Computed values

- TiAuB (space group Cmcm), on the lattice of TiCuB: PET-OMAD-S (machine-learned potential) frequency of the lowest Γ-point optical mode (negative values denote imaginary frequencies) 167.6 cm⁻¹
- rhombohedral Lu2S3 (space group R-3, No. 148): HSE06 calculated band gap 3.27 eV; vs observed: Lu2S3 (corundum, R-3c): band gap 3.18 eV
- YAgSe2 (space group P3m1): r²SCAN effective mass of electrons 0.86 mₑ
- cubic TlRbSe (space group F-43m, No. 216): HSE06 E_form -0.72 eV per atom
- rhombohedral CdCN2 (space group R-3m, No. 166), uniaxial [11-20] strain of +1.5%, laterally clamped: HISS calculated min. direct gap 4.263 eV
- AuCuF6 (space group R-3): SG4 mean atomic volume 14.4 Å^3/atom
- tetragonal CuMn2InS4 (space group I-42m, No. 121): PBEsol+SOC directional harmonic mean hole mass ⟨1/m_h*⟩⁻¹ 1.734 mₑ, largest local spin magnetic moment μ_spin 4.102 μ_B, largest orbital moment magnitude on any atom 0.003 μ_B
- monoclinic YFCl2 (space group C2/c, No. 15): rev-vdW-DF2 mean atomic volume 20.2 Å^3/atom